Simulation summary

formula; case; functional; remark; result
amorphous form of InGaZnO4; "Ga atom (bonded to 4 O; 3.38 Å from the defect) at an O vacancy holding two H (charge +2; as one H on metal and a hydroxyl; the missing O was bonded to 2 In and 1 Zn; nearest metals In at 2.0 Å, In at 2.3 Å, Zn at 2.7 Å, Ga at 3.4 Å and Ga at 3.6 Å)"; r2SCAN; "such values missed their lab check; a learned potential made the glass; the structure isn't a minimum in HSE06; the sign means little, as η is near 1"; "⁷¹Ga quadrupole coupling constant (C_Q) 13.6 MHz; electric field gradient asymmetry parameter 0.97"
organosilicate glass (SiCOH) with CH2 as a quarter of its bridges (modelled as Si32C16O48H32); reaction Si-C + H2O → Si-OH + H-C of one molecule with one Si-C bond, at one 1.87 Å bond picked for a low product, with the attacked Si bonded to 2 O and 2 C, and the leaving C to 2 H and 2 Si at angles of 107°, 111° and 116° to the bond; rev-vdW-DF2 on r2SCAN+rVV10 geometries; "barely checked against measurements; the glass is a bond-switching model; probably about 0.2 eV too low, to judge by coupled cluster on molecules"; "transition state energy E_TS (referenced to the free gas and pristine glass) 1.79 eV; reaction barrier measured from the molecule's most stable state beside the bond 2.28 eV"
gaseous W(CO)(NO)⁻; singlet, anion of: carbonyl(nitrosyl)tungsten; ωB97X-D3(BJ); -; "ZPE 0.413 eV; harmonic frequency of the softest vibrational mode 99 cm-1; highest harmonic vibrational frequency 1908 cm-1"
the reaction Me-amd* + N2H4* → HMe-amd* + NH2NH* on Rh(111); HMe-amd: N,N'-dimethylacetamidine, Me-amd: N,N'-dimethylacetamidinate; RPBE//rev-vdW-DF2; -; reaction barrier referenced to the separately adsorbed reactants 0.97 eV
H-passivated Si0.75Ge0.25(001)-2×1, except at the reaction site; reaction Si2H6(g) → SiH3* + SiH3* (dissociative adsorption) at the two atoms of one dimer (bare Si and bare Si), surface supercell of 2.41 nm²; transition-state theory on RPBE//r2SCAN+rVV10; "r2SCAN+rVV10 missed its lab check on barriers; one random arrangement of the alloy"; "log₁₀ of the rate of crossing the barrier from the gas, per free site, in s⁻¹, at p = 1 Torr and T = 400 °C -5.2; log₁₀ of the rate of crossing the barrier from the gas, per free site, in s⁻¹, at p = 1 Torr and T = 600 °C -3.6; log₁₀ of the rate of crossing the barrier from the gas, per free site, in s⁻¹, at p = 1 Torr and T = 800 °C -2.6; log₁₀ of the rate of crossing the barrier from the gas, per free site, in s⁻¹, at p = 1 Torr and T = 1000 °C -1.8"
gas-phase ion-pair formation e⁻ + Mo(Me-amd) → Mo⁺ + Me-amd⁻ + e⁻; Me-amd: N,N'-dimethylacetamidinato; PBE0-D3(BJ)//ωB97X-D3(BJ); not checked against measurements; reaction threshold energy from thermochemistry at 0 K 8.18 eV
SiClI3 on Ni-terminated δ-Ni2Si(100), axes b < a < c; -; r2SCAN+rVV10//rev-vdW-DF2; "the same calculation in rev-vdW-DF2 missed its lab check; some starts fell apart, so it may be short-lived"; "binding energy to the surface (negative if bound) -2.07 eV; E_form using HCl, SiH4, HI and H2 gases as references -4.92 eV"
amorphous indium gallium zinc oxide with an atomic ratio of In:Ga:Zn = 3:1:2; "O atom (bonded to 3 In and 1 Zn; 3.12 Å from the defect) at interstitial H (charge -1; as a hydroxyl; nearest metals Zn at 2.3 Å, Ga at 2.4 Å, Zn at 2.7 Å, In at 2.8 Å and Ga at 2.8 Å)"; r2SCAN; "not checked against measurements; a learned potential made the glass; it may ionize in a larger cell; metals trap two of the electrons, and in HSE06 such forms are almost never as stable as charge +1; includes a lasting rearrangement of the glass; without the cell's charged background, about 0.2 eV higher per unit of positive charge; with the core hole its sign may differ"; "initial-state ΔBE(O 1s) vs. the O mean in the defect-free film 0.24 eV; O 1s BE shift (initial state only, same atom, defective minus pristine) 0.18 eV"
clean (110) surface of tungsten; "reaction [C5H4N]* + HfI4 → I* + [C5H4N]HfI3* at a full inhibitor layer of pyridine (bound by pyridine → C5H4N* + ½ H2; 4.7 per nm²), less one molecule per cell,, surface cell area 1.48 nm², p = 10 Pa"; transition-state theory on r2SCAN+rVV10; "not checked against measurements; from a constrained structure, not a true saddle; the top may be a constrained point on the way into the layer; with estimated vibrations"; "log10(A / s⁻¹) for the reaction from the adsorbed state at 250 °C 13.1; log10 of the first-order rate constant for reaction of the adsorbed species, in s⁻¹, at 250 °C 4.4"
Ag + In system (two neutral atoms in free space); ΔE = E_pair − ΣE_atom, lowest electronic state identified; scalar-relativistic MP2; not checked against measurements; "two-body interaction energy at 0.9 Å separation 405.1 eV; two-body interaction energy at 1 Å separation 261.7 eV; two-body interaction energy at 1.1 Å separation 171.5 eV; two-body interaction energy at 1.2 Å separation 112.5 eV; two-body interaction energy at 1.3 Å separation 72.76 eV; two-body interaction energy at 1.4 Å separation 46.41 eV"
clean (111) surface of copper; "reaction C2H5O* + H2O → EtOH + OH* at a full inhibitor layer of ethanol (bound by EtOH → C2H5O* + ½ H2; 4.7 per nm²), surface cell area 1.48 nm², p = 10 Pa"; transition-state theory on rev-vdW-DF2//r2SCAN+rVV10; r2SCAN+rVV10 missed its lab check on layers' densities and losses; "decadic logarithm of the reverse reaction rate constant, k in s⁻¹, at 250 °C 11.4; E_A (Arrhenius) for volatile product desorption at 250 °C 0.62 eV; common logarithm of k_des in s⁻¹ for the volatile product at 250 °C 11.1; log10 of the reactive uptake coefficient at 250 °C -2.7"
GaAs; arsenic on the gallium site, total magnetization (μB): 0 for q = +2, 1 for q = +1; r2SCAN; such values missed their lab check; emission linewidth at 0 K for electron capture by the +2 charge state 0.13 eV
nitrogen substituting for oxygen in amorphous indium zinc oxide with In:Zn = 1:5; -; HISS; "a learned potential made the glass; not checked against measurements, and a related check on crystals missed; the sites that gave a value needn't be typical"; "RMS deviation of the O vacancy filling reaction energy from its site average (source ½N2, q = 0 unfilled and -1 filled, electron chemical potential at the CBM) 0.45 eV; RMS deviation of the O vacancy filling reaction energy from its site average (source ½N2, q = +2 unfilled and -1 filled, electron chemical potential at the CBM) 0.82 eV"
one krypton atom on suspended defect-free graphene; -; rev-vdW-DF2 on r2SCAN+rVV10 geometries; "r2SCAN+rVV10 missed its lab check on the few such cases measured; bonds of the sheet break open; partly strain, at r2SCAN+rVV10's lattice constant"; "ΔE_TS for permeation (vs. free gas) 18.55 eV; permeation barrier from the physisorbed state 18.67 eV"
bare Ru(0001); "surface Ru atom (bonded to 9 Ru, and to Cl of the adsorbate; level with the adsorbate-free surface's top heavy atom) beside intact adsorbed SiMe3Cl, coverage 0.99 per nm²"; RPBE ΔSCF on r2SCAN+rVV10 geometries; "its lab check passed, but had no case like this; at best metastable, as a reacted form is lower"; "Ru 3d5/2 binding energy (referenced to the Fermi level, calibrated to one measured line) 279.72 eV; ruthenium 3d5/2 core-electron binding energy shift (ΔCEBE) from the same level in the substrate -0.27 eV"
F at the coincidence interface of Ru(0001) with Ti-terminated TiN(111); one solute atom per 1.01 nm², matched at 16:13 surface cells, rotated by 13.9°, TiN strained by 0.3% and 0.3%; r2SCAN; "not checked against measurements; an idealized interface, with no sites tried inside the TiN; the conductor would break within itself first"; free-surface segregation energy of a substitutional solute in bulk ruthenium, segregated to the TiN fracture surface (negative if bound) -7.30 eV